Calculated properties

With rev-vdW-DF2//r2SCAN+rVV10, we obtain for the etch step *NH + HCl(g) → Cl (on 1 Ga) + *NH-H (HCl splitting its H-Cl bond) on GaN(10-10) with all outermost Ga and N atoms singly capped by F and H respectively (0.99 nm² cell) (remark: not checked against measurements) an adsorption energy before reaction (negative if bound) of -0.42 eV and a reaction energy (from the separated reactants to the product) of 1.01 eV.
With rev-vdW-DF2//r2SCAN+rVV10, we obtain for the reaction PH3(g) → PH2* + H* (dissociative adsorption) at the two atoms of one dimer (bare Ge and bare Ge) on clean (001) surface of germanium with 2×1 periodicity (2.56 nm² cell) (remark: not checked against measurements) an adsorption energy before reaction (negative if bound) of -0.83 eV and a reaction energy (from the separated reactants to the product) of -1.20 eV.
With rev-vdW-DF2//r2SCAN+rVV10, we obtain for the reaction EtSH → SEt* + H* (dissociative adsorption) on clean Ru(0001) (1.01 nm² cell) (remark: not checked against measurements) an adsorption energy before reaction (negative if bound) of -1.69 eV and a reaction energy (from the separated reactants to the product) of -3.01 eV.
Calculations on the reaction SiH4(g) → SiH3* + H* (dissociative adsorption) at the two atoms of one dimer (bare Si and bare Si) on clean 2×1-reconstructed Si(001) surface with one Sn atom at the nearest like surface site to which the reaction site is not bonded (2.36 nm² cell) with RPBE//r2SCAN+rVV10 (remark: not checked against measurements) yield an adsorption energy before reaction (negative if bound) of 0.06 eV and a reaction energy (from the separated reactants to the product) of -1.63 eV.
Calculations on the reaction SiH4(g) + H* → SiH3* + H2(g) (exchange with a surface group; the molecule's Si atom gives one of its own H atoms to the leaving group, and takes the surface's) at a surface Si atom on fully strained Si<sub>0.5</sub>Ge<sub>0.5</sub>(001)-(2×1) on the Si lattice, H-covered, in-plane strain −2.0% (2.36 nm² cell) with r2SCAN+rVV10 (remark: not checked against measurements; one random arrangement of the alloy) yield an adsorption energy before reaction (negative if bound) of -0.20 eV, a reaction energy (from the separated reactants to the separated products) of -0.17 eV, a reaction energy (from the separated reactants to the adsorbed products, before desorption) of -0.21 eV and a desorption energy of the gaseous product of 0.03 eV.
With r2SCAN+rVV10, we obtain for the etch step (*O)3SiF + HF(g) → (*O)2SiF2 + *OH (HF breaking the Si-O back bond) on amorphous SiO2 with 4.1 OH per nm² (at a site where one Si atom starts bonded to F at 1.58, O at 1.60, O at 1.61, O at 1.63 Å, 1.45 nm² cell) (remark: not checked against measurements; one patch of a glass that a learned potential made; one site of one small amorphous model; the reference surface relaxed to a lower form; the surface is metastable, as it has a lower form) an adsorption energy before reaction (negative if bound) of -0.49 eV and a reaction energy (from the separated reactants to the product) of -1.38 eV.
Calculations on the etch step (*C)3Si(OH) + HCl(g) → (*C)2SiCl(OH) + *CH (HCl breaking the Si-C back bond) on 4H-SiC(0001) with all surface Si atoms passivated by one OH each (0.98 nm² cell) with RPBE//r2SCAN+rVV10 (remark: not checked against measurements; on the hexagonally stacked one of this polytype's two terraces) yield an adsorption energy before reaction (negative if bound) of 0.01 eV and a reaction energy (from the separated reactants to the product) of 3.86 eV.
Calculations on the etch step (*O)2(*SiH)SiF + HF(g) → (*O)2SiF2 + *SiH2 (HF breaking the Si-Si dimer bond; O inserted in two of its back bonds) on Si(100)-(2×1), with one H on each dimer atom (1.18 nm² cell) with rev-vdW-DF2//r2SCAN+rVV10 (remark: not checked against measurements) yield an adsorption energy before reaction (negative if bound) of -0.25 eV and a reaction energy (from the separated reactants to the product) of -1.81 eV.